DFT results

gas-phase dissociative electron attachment e⁻ + AlMe2(OMe) → AlMe2 + OCH3⁻ by B2GP-PLYP-D3(BJ)//ωB97X-D3(BJ) (remark: not checked against measurements) → 0 K thermochemical threshold energy 3.51 eV
gas-phase dissociative electron attachment e⁻ + GaCl2(NMe3) → GaCl(NMe3)⁻ + Cl by ωB97M-V//ωB97X-D3(BJ) (remark: not checked against measurements) → 0 K thermochemical threshold energy 2.75 eV
gas-phase dissociative electron attachment e⁻ + SbH(NHMe)2 → SbH(NHMe) + NHMe⁻ by r²SCAN-D4//ωB97X-D3(BJ) (remark: not checked against measurements) → 0 K thermochemical threshold energy 1.94 eV
the gas-phase ion-pair formation e⁻ + GaF3(py) → GaF2(py)⁺ + F⁻ + e⁻, py: pyridine by ωB97M-V//ωB97X-D3(BJ) (remark: not checked against measurements) → 0 K thermochemical threshold energy 8.68 eV
OAc⁻ formation from In(OAc)2 by gas-phase DEA with loss of neutral In(OAc) by B2GP-PLYP-D3(BJ)//ωB97X-D3(BJ) (remark: not checked against measurements) → 0 K thermochemical threshold energy -1.14 eV
the gas-phase dissociative electron attachment e⁻ + InMe(NCO) → In(NCO) + CH3⁻ by B2GP-PLYP-D3(BJ)//ωB97X-D3(BJ) (remark: not checked against measurements) → 0 K thermochemical threshold energy 0.59 eV
the gas-phase ion-pair formation e⁻ + GaCl2(OMe) → GaCl2⁻ + OCH3⁺ (rearranged) + e⁻ by ωB97M-V//ωB97X-D3(BJ) (remark: not checked against measurements) → 0 K thermochemical threshold energy 7.63 eV
dissociative electron capture by gaseous Si2H5Cl to give Si2H5 + Cl⁻, parent molecule: chlorodisilane by B2GP-PLYP-D3(BJ)//ωB97X-D3(BJ) (remark: not checked against measurements) → 0 K thermochemical threshold energy 0.95 eV
gas-phase dissociative electron attachment e⁻ + ZrCl4(NCMe) → ZrCl3(NCMe) + Cl⁻, NCMe: acetonitrile by PBE0-D3(BJ)//ωB97X-D3(BJ) (remark: not checked against measurements) → 0 K thermochemical threshold energy 1.06 eV
the gas-phase ion-pair formation e⁻ + ZrEtCl → ZrCl⁺ + C2H5⁻ + e⁻ by B2GP-PLYP-D3(BJ)//ωB97X-D3(BJ) (remark: not checked against measurements; a ground state's spin is unsure) → 0 K thermochemical threshold energy 9.81 eV
GaCl2(OH2)⁺ + Cl + 2e⁻ channel in electron ionization of gaseous GaCl3(OH2) by CCSD(T)//ωB97X-D3(BJ) (remark: not checked against measurements) → 0 K thermochemical threshold energy 11.31 eV
dissociative electron capture by gaseous FeOBr to give FeO + Br⁻ by ωB97M-V//ωB97X-D3(BJ) (remark: not checked against measurements; the double hybrid and the other functionals disagree) → 0 K thermochemical threshold energy 0.07 eV